| Compound | Space group | Theory | Result |
|---|---|---|---|
| FeTaO4 | Cmm2 | r2SCAN+U | hole effective mass along the a axis 0.57 mₑ; m*h,∥c 7.0 mₑ; effective mass of holes in the b direction 13 mₑ |
| S28 Si4 Sn1 Y12 | P1, no. 1 | DFT-r2SCAN | hole effective mass along the a axis 1.9 mₑ; effective hole mass along a direction tilted 26° from the normal to the a–b plane 28 mₑ; hole effective mass at 8° from the normal to the ac plane 39 mₑ |
| RbK2Gd(PO4)2 | P-3m1 | DFT-r2SCAN | hole effective mass mh* in the (001) plane 7.3 mₑ; m*h,∥c 3.9 mₑ |
| CdAlSbPo | R3m | r2SCAN+rVV10 | hole effective mass mh* in the (001) plane 0.30 mₑ; m*h,∥c 1.2 mₑ |
| H4 K1 Li1 N2 O6 S2 | P21, no. 4 | DFT-r2SCAN | hole effective mass at 20° from the a axis 11 mₑ; effective mass of holes in the b direction 16 mₑ; effective hole mass along a direction tilted 20° from the normal to the a–b plane 26 mₑ |
| F7 Hf1 In3 | Cm, no. 8 | DFT-r2SCAN | m*h,∥c 0.62 mₑ; effective mass of holes in the b direction 1.7 mₑ; hole effective mass perpendicular to the bc plane 15 mₑ |
| C18H14N4 | P-1, no. 2 | r2SCAN+rVV10 | hole effective mass at 12° from the a axis 0.95 mₑ; hole mass along an axis tilted 19° from [1−10] 4.3 mₑ; effective hole mass along a direction tilted 17° from the normal to the a–b plane 14 mₑ |
| Br1 Mg1 Sb1 Se2 | C2/m, no. 12 | r2SCAN+rVV10 | effective mass of holes in the b direction 1.3 mₑ; hole mass along an axis tilted 25° from [101] 1.7 mₑ; hole mass along an axis tilted 10° from [10−1] 2.5 mₑ |